Calculated properties

r2SCAN+rVV10 gives B2H6 adsorbed on β-Si3N4(0001) with 6.0 OH and 6.0 NH per nm² (coverage 0.67 per nm², intact) (remark: the surface is metastable, as it has a lower form) a net Bader charge on the adsorbate of 0.02 e and a vacuum level shift on adsorption of -0.09 eV.
r²SCAN gives a Zn atom (bonded to 4 O; 2.52 Å from the defect) at an O vacancy holding two H (charge +2; as one H on metal and a hydroxyl; the missing O was bonded to 1 Ga and 3 Zn; nearest metals Ga at 1.8 Å, Zn at 2.1 Å, Zn at 2.3 Å, Zn at 2.8 Å and Zn at 3.3 Å) in amorphous In-Ga-Zn oxide (In:Ga:Zn = 1:3:6) (remark: not checked against measurements; a learned potential made the glass; the structure isn't a minimum in HSE06; without the cell's charged background, about 0.2 eV higher per unit of positive charge; with the core hole its sign may differ) an initial-state Zn 1s binding-energy shift (relative to its element's mean in the defect-free film) of -0.02 eV and an initial-state Zn 1s binding-energy shift (relative to the same atom without the defect) of 0.25 eV.
a collision-limit estimate on r2SCAN-D4//PBE0-D3(BJ) predicts that the gas-phase reaction NH2F → NHF + H (remark: not checked against measurements) has a log10 of an upper bound on the high-pressure rate constant in s⁻¹ (200 °C) of -22.7, a log10 of an upper bound on the high-pressure rate constant in s⁻¹ (300 °C) of -15.8 and a log10 of an upper bound on the high-pressure rate constant in s⁻¹ (400 °C) of -10.9.
PBEsol + Boltzmann transport with electron-phonon scattering predicts that cubic LiMg$_2$Ga [Fm$\bar{3}$m] (remark: the same calculation in r2SCAN missed its lab check) has a phonon-limited resistivity at 295 K of 24.4 μΩ cm and an electron mean free path at 295 K, as ρλ over the phonon-limited resistivity of 7.83 nm.
r2SCAN+rVV10 predicts that the reaction O-SiMe2(NMe2)* + N2O → O-SiMe(NMe2)(OMe)* + N2 (oxidant's insertion; following O-H* + SiMe2(NMe2)2 → O-SiMe2(NMe2)* + HNMe2; the grafted Si is bonded to one O of the surface) on hydroxylated α-cristobalite SiO$_2$(101) with 4.9 single silanols per nm² (in-plane supercell area 1.63 nm²) has a Si-O distance at the transition state (a bond that the reaction forms) of 1.88 Å, a C-O distance at the transition state (a bond that the reaction forms) of 2.15 Å, a Si-C distance at the transition state (a bond that the reaction breaks) of 2.00 Å, a O-N distance at the transition state (a bond that the reaction breaks) of 1.53 Å and a lower bound on the transition state's imaginary frequency of 797 cm-1.
transition-state theory on optB88-vdW//r2SCAN+rVV10 gives the reaction Mo(NMe2)4 → C8H23MoN4* + H* (by C-H scission; Mo(NMe2)4 = tetrakis(dimethylamido)molybdenum) at a full inhibitor layer of butanethiol (bound by BuSH → C4H9S* + ½ H2; 5.9 per nm²), less one molecule per cell, on bare Mo(110) surface (lateral cell area 1.54 nm², under 10 Pa of gas) (remark: not checked against measurements; a higher saddle may lie on the way; a product has no bond to the surface, and might desorb; an unconfirmed saddle; with estimated vibrations) a log10 of the reverse rate constant in s⁻¹ (250 °C) of -10.3.
LC-ωPBE-D3(BJ)/SMD//B3LYP-D4 predicts that the aqueous-phase reaction of F⁻ with SiH(SiH$_3$)(OH)-SiH$_3$ (Si cluster model) that breaks the Si-Si bond (3 additional explicit water molecules, 1 M etchant, associative mechanism) (remark: this method missed its lab check; rough, as its top isn't a saddle) has a Gibbs energy barrier at 25 °C (largest rise from the reactants or any minimum reached first) of 80.7 kJ/mol and a log10 of the Eyring rate per bond in s⁻¹ (25 °C, 1 mol/L of etchant) of -1.3.
ωB97X-D3(BJ) predicts that gaseous TaO2H (name: hydridodioxotantalum) has a zero-point energy of 0.331 eV.
rev-vdW-DF2 predicts that F in place of one Si atom 1.5 Å below the Si-terminated IrSi(011) surface (axes b < a < c) (remark: metastable, as a structure with a displaced host atom lies over 1 eV lower) has a height of F above the clean surface's top atoms of -1.20 Å, a displacement of F from the lattice site of 0.49 Å, a distance from F to the nearest Ir of 2.15 Å, a distance from F to the nearest Si of 2.63 Å, a Bader charge of F of -0.66 e and a largest displacement of a host atom of 0.21 Å.
HSE gives O atom adsorbed on the surface of a freestanding 1T-SnSe$_2$ monolayer a most stable charge with Fermi level in mid gap of 0.00 e, a highest stable charge of 2 e and a lowest stable charge of 0.00 e.
r2SCAN+rVV10//rev-vdW-DF2 gives the dissociation step *CF$_3$C(O)CC(CF$_3$)O → *CC(CF$_3$)O + *CF$_3$CO on the (0001) facet of Ru (remark: not checked against measurements) a reaction energy (each species adsorbed separately) of -0.13 eV.
B2GP-PLYP-D3(BJ)//ωB97X-D3(BJ) predicts that the gas-phase dissociative ionization e⁻ + HNsBu2 → NsBu2⁺ (rearranged) + H + 2 e⁻ (parent molecule: di-sec-butylamine) (remark: this method's mean absolute error is over its lab check's limit) has a thermochemical threshold energy at 0 K of 8.32 eV.
CCSD(T)//ωB97X-D3(BJ) gives the gas-phase dissociation c-C2H4O → C2H3O (SMILES [CH]1CO1) + H (parent molecule: ethylene oxide) (remark: not checked against measurements) a bond dissociation energy at 0 K of 4.42 eV.
r²SCAN predicts that O at the Σ11 (113)[1-10] symmetric tilt grain boundary in fcc Ir (substituting on the most compressed Ir site, one solute atom per 0.86 nm²) (remark: this method missed its lab check; the solute relaxes over 1 Å off that site) has a segregation energy from a substitutional site in bulk Ir (negative if bound) of -0.01 eV.
rev-vdW-DF2 gives SiH$_3$SiH$_2$* on mixed Ru/Si-terminated RuSi(110) (CsCl structure) (remark: this method missed its lab check; a bond is so stretched that an adsorbate may be little more than its pieces; some starts fell apart, so it may be short-lived) a formation energy (against SiH4(g) and H2(g)) of -2.38 eV.
B2GP-PLYP-D3(BJ)//ωB97X-D3(BJ) gives the gas-phase dissociation BMeBr2 → BBr2 + CH3 (remark: not checked against measurements) a bond dissociation energy at 0 K of 4.39 eV.
HISS + transition-state theory with a kT/h prefactor predicts that oxygen vacancy near the a-Al$_2$O$_3$/a-SiO$_2$ interface (1.2 Å into the amorphous Al2O3 from interface 1, total charge +2, reaction: H in the O vacancy + H on a nearby anion → the vacancy + H2) (remark: one path at one site in one model; more than one step, with one saddle converged; not checked against measurements) has a log10 of the zero-point-corrected reverse rate per second (at 125 °C) of 6.3 and a log10 of the zero-point-corrected reverse rate per second (at 400 °C) of 9.2.
r2SCAN+rVV10 gives layered hexagonal (held flat) GaN with Sc on 50% of the cation sites (clamped to the wurtzite phase's (0001) plane at -2% biaxial strain, one quasi-random Ga24Sc24N48 cell) (remark: not checked against measurements) an energy relative to the wurtzite film of 292.8 meV per formula unit.
PBE0-D3(BJ)//ωB97X-D3(BJ) predicts that the reaction Mo(OAc)$_2$(g) → Mo(OAc)(g) + OAc(g) (remark: not checked against measurements) has a bond dissociation energy at 0 K of 5.27 eV.
optB88-vdW//r2SCAN+rVV10 predicts that the reaction Hf(NMe2)4 → C8H23HfN4* + H* (by C-H scission; Hf(NMe2)4 = tetrakis(dimethylamido)hafnium) at a full inhibitor layer of chlorotrimethylsilane (bound by SiMe3Cl → SiC3H9* + Cl*; 2.0 per nm²), less one molecule per cell, on bare W(110) surface (in-plane cell area 1.48 nm²) (remark: not checked against measurements; an unconfirmed saddle; the inhibitors move aside, over an unknown barrier) has a transition-state energy (relative to the separated reactants) of -1.75 eV, an activation barrier (from the adsorbed state) of 0.48 eV and a shift of the transition-state energy by the inhibitor (inhibited less uninhibited surface, each at its best site) of 1.17 eV.
CCSD(T)//ωB97X-D3(BJ) gives the dissociation of CHFBr$_2$ into CHBr$_2$ and F in the gas phase (remark: not checked against measurements) a bond dissociation energy at 0 K of 4.57 eV.
HSE06 on r2SCAN geometries gives an O atom (bonded to 2 In and 2 Ga at 2.04 to 2.20 Å) in InGaZnO$_4$ (amorphous) (defect-free, melt-quenched sample 6) (remark: such values missed their lab check; a learned potential made the glass) a quadrupole coupling C_Q of ¹⁷O of 2.77 MHz.
r2SCAN+rVV10 on rev-vdW-DF2 geometries gives an ordered monolayer of the thiol C8H18S (R-SH → RS* + ½ H2, R = octyl) on pristine Ag(111) (remark: this kind of calculation missed its lab check; without the metal adatoms that real thiolates bind) a packing density with the lowest energy per molecule (out of 3.97, 4.63 and 5.56) of 3.97 molecules/nm².
PW6B95-D3(BJ)//ωB97X-D3(BJ) gives the gas-phase formation of RhH(CH$_2$CHCH$_2$)$_2$ and AlH$_2$(CH$_2$CHCH$_2$) from Rh(CH$_2$CHCH$_2$)$_3$ and AlH$_3$ via ligand exchange (remark: not checked against measurements) a reaction enthalpy at 298 K of -4.8 kJ/mol.
HSE gives Al on Ga's site with added F near the interface of amorphous Al2O3 on amorphous InGaZnO4 (2.2 Å into the amorphous InGaZnO4 from interface 1) (remark: one site in one model; a metastable level; the glass itself may hold the carrier; an unsure charge correction; this method missed its lab check) a transition level above valence band of amorphous InGaZnO4 (0/-1) of 0.71 eV.
r²SCAN gives a periodically ordered alloy containing 1 Mg_Al per 8 Al lattice sites in aluminum nitride [P6$_3$mc] (B4 parent lattice, cell formula Al$_7$MgN$_8$, cell symmetry P3m1, total charge 0, tensile axis [0001], uniaxial stress conditions) a strain energy (at 1% tensile strain) of 0.9 meV/atom, a strain energy (at 2.5% tensile strain) of 5.8 meV/atom, a strain energy (at 5% tensile strain) of 24.0 meV/atom, a strain energy (at 7.5% tensile strain) of 55.1 meV/atom, a strain energy (at 10% tensile strain) of 98.4 meV/atom and a strain energy (at 12.5% tensile strain) of 151.8 meV/atom.
r2SCAN on r2SCAN+rVV10 geometries predicts that a surface O atom (bonded to 2 H and Hf; donating an H bond to O; 0.1 Å above the adsorbate-free surface's top heavy atom) beside reacted MeSO3H (split into CH3O3S (on Hf) and H (on O)) on hydroxylated m-HfO$_2$($\bar{1}$11) with terminal and bridging OH coverages of 2.3 and 2.3 nm⁻² (coverage 0.76 × 10¹⁴ cm⁻²) (remark: other products may be lower) has a Bader charge of O (ground state) of -1.36 e and a Bader charge of O (with the core hole, counting its charge) of -1.05 e.
ωB97M-V//PBE0-D3(BJ) predicts that the gas-phase reaction PH2(nPr) → PH3 + propene (remark: not checked against measurements) has a reaction enthalpy at 298 K of 89.7 kJ/mol, a Gibbs energy of reaction at 298 K and 1 bar of 43 kJ/mol, a Gibbs energy of reaction at 500 K and 1 bar of 12 kJ/mol and a Gibbs energy of reaction at 700 K and 1 bar of -20 kJ/mol.
ωB97X-D3(BJ) gives the reaction of Pt(CH$_3$)$_2$(CO)$_2$ with HCl to form Pt(CH$_3$)Cl(CO)$_2$ and CH$_4$ in the gas phase a reaction entropy at 298 K and 1 bar of -7.2 J/(mol K) and a zero-point contribution to the reaction enthalpy of 7.6 kJ/mol.
ωB97M(2)//PBE0-D3(BJ) predicts that the gas-phase reaction Sn(NiPr2)4 → Sn(NHiPr)(NiPr2)3 + propene (remark: not checked against measurements) has an activation enthalpy at 298 K (one step) of 260.6 kJ/mol.
HSE06-D3(BJ)//r2SCAN+rVV10 gives the etch step (*Ge)2(*GeH)SiF + HF(g) + H2O(g) → (*Ge)2SiF2 + *GeH2 + H2O(g) (HF breaking the Si-Ge dimer bond, with H2O as the proton's relay) on Si$_{0.5}$Ge$_{0.5}$(100)-(2×1) with its dimer atoms each bearing one H (Si site, starting bonds (Å): F 1.61, Ge 2.38, Ge 2.39, Ge 2.45, cell 1.22 nm²) (remark: r2SCAN+rVV10 missed its lab check on barriers; a higher saddle may lie on the way; a lower path may exist; one random arrangement of the alloy; the saddle covers only a later part of the step) an activation barrier (from the adsorbed state) of 0.95 eV and a transition-state energy (relative to the separated reactants) of 0.16 eV.
optB88-vdW//rev-vdW-DF2 gives an adlayer of WCp on Si-terminated tetragonal WSi2(112) (1.24 nm² cell) (remark: not checked against measurements; at best metastable in rev-vdW-DF2; a forced packing, past saturation) a mean formation energy per adsorbate (4.8 per nm², against W(s), CH4(g) and H2(g)) of 5.56 eV.